First-principles data

Q: What does r²SCAN+rVV10 give for an unsupported (100) nanosheet comprising 8 cationic layers of t-ZrO2 (P42/nmc) (2 oxygen per 37 Å² of each face exchanged for 2 fluorine apiece, indices for lattice parameters 3.6, 3.6 and 5.2 Å) (remark: not checked against measurements; rough, as the bare film leaves this phase)?
A: The ΔE per O → 2 F exchange vs. the bare slab (HF in, H2O out, negative if favorable) is -2.211 eV.

Task: estimate the r²SCAN on r²SCAN+rVV10 geometries result for a free-standing (011) film of 8 cation layers cut from polar orthorhombic (Pca21) HfO2 (polar axis c, with 3 NH3 taken up on each face per 37 Å² cell) (remark: not checked against measurements; includes the effect of the field from its faces' net charge; rough, as the bare film leaves this phase).
Answer: energy of adsorption on the initially bare film, per NH3 (negative when energetically favoured) -0.730 eV

Task: estimate the PBEsol on r²SCAN+rVV10 geometries result for an unsupported (001) nanosheet comprising 2 cationic layers of t-Hf0.5Zr0.5O2 (P42/nmc) (2 H2O adsorbed on each side of the slab per 26 Å² cell, Hf and Zr on alternating planes, indexed to a 3.6 × 3.6 × 5.2 Å bulk cell) (remark: the same calculation in r2SCAN+rVV10 missed its lab check; the film left that phase as it relaxed, and what it became depends on the search; the bare film was held to its symmetry).
Answer: energy of adsorption on the initially bare film, per H2O (negative when energetically favoured) -1.244 eV